Crystal & Case & Functional & Remark & Result \\
\hline
otherwise H-covered Si(001)-2×1 & reaction SiH2Cl2(g) → SiH2Cl* + Cl* (dissociative adsorption) at the two atoms of one dimer (bare Si and bare Si), 2.36 nm² cell & transition-state theory on HSE06-D3(BJ)//r2SCAN+rVV10 with a CCSD(T) cluster correction & r2SCAN+rVV10 missed its lab check on barriers & log10 of the rate constant of crossing the barrier in s⁻¹ (from the adsorbed state, 800 °C) 11.3; log10 of the rate constant of crossing the barrier in s⁻¹ (from the adsorbed state, 1000 °C) 11.4 \\
OH-terminated α-cristobalite SiO2(101), 4.9 single SiOH/nm² & reaction O-MoCl4* + Si2H6 → O-MoHCl3* + SiH2(SiH3)Cl (ligand swap with a co-reactant; following O-H* + MoCl5 → O-MoCl4* + HCl; the grafted Mo is bonded to one O of the surface), 1.63 nm² cell & transition-state theory on rev-vdW-DF2//r2SCAN+rVV10 & not checked against measurements & log10 of the rate constant of crossing the barrier in s⁻¹ (from the adsorbed state, 300 °C) 5.2; log10 of the rate constant of crossing the barrier in s⁻¹ (from the adsorbed state, 400 °C) 6.1 \\
otherwise H-covered Si(001)-2×1, with its top layer of Ge & reaction Cl* + H* → HCl(g) (recombinative desorption; both atoms leave one Ge atom) with both atoms from the first of two neighbouring top atoms that aren't dimerised (GeH-Cl and GeH-H), 2.36 nm² cell & transition-state theory on ωB97M-V//r2SCAN+rVV10 & r2SCAN+rVV10 missed its lab check on barriers & log10 of the rate constant of crossing the barrier in s⁻¹ (400 °C) -1.9; log10 of the rate constant of crossing the barrier in s⁻¹ (600 °C) 1.7; log10 of the rate constant of crossing the barrier in s⁻¹ (800 °C) 4.0; log10 of the rate constant of crossing the barrier in s⁻¹ (1000 °C) 5.6 \\